First-principles data

[HSE06] tetragonal Nb2Ti2C3 (I4/mmm) (remark: doubtful: it includes the strain energy of another functional's geometry): formation energy from the elements = -0.78 eV per atom
[HSE06] rhombohedral RhZr3Hf2 (R-3m), on the lattice of Hf2Ti3Rh: electronic density of states near the Fermi level (within about 0.2 eV) = 0.747 states/eV per atom
[PBEsol] rhombohedral InNa2CsCl6 (R3): stiffness matrix element C33 = 27.19 GPa, stiffness matrix element C44 = 5.79 GPa, Poisson's ratio (Hill) = 0.325, polycrystalline P-wave velocity = 2.825 km s⁻¹, aggregate shear-wave velocity VS = 1.438 km s⁻¹, Debye temperature derived from elastic moduli = 157.4 K
[PET-MAD-S 1.6 (machine-learned potential)] cubic ZnZr3C (Pm-3m): polycrystalline P-wave velocity = 6.406 km s⁻¹, aggregate shear-wave velocity VS = 3.759 km s⁻¹, Debye temperature derived from elastic moduli = 470.8 K
[optB88-vdW] tetragonal PbMg2SiSb4 (I-4), -0.8% biaxial strain in the (001) plane: volume = 33.7 Å³ per atom
[LMBJ] anatase (TiO2), +1.6% uniaxial strain along [001]: calculated smallest direct gap = 3.677 eV; vs measured: unstrained TiO2 (anatase, I41/amd): smallest direct gap 3.5 eV
[PBEsol] monoclinic Y2MgF8 (C2/m), +3% uniaxial strain along [010], other dimensions held: lowest Γ-point phonon frequency excluding acoustic modes (imaginary reported as negative) = 108.2 cm-1, mean electronic dielectric constant ε∞ = 2.368, directionally averaged long-wavelength refractive index = 1.539
[r2SCAN] orthorhombic Pd2Ba2SiGe5 (Amm2): lowest Γ-point phonon frequency excluding acoustic modes (imaginary reported as negative) = 80.56 cm-1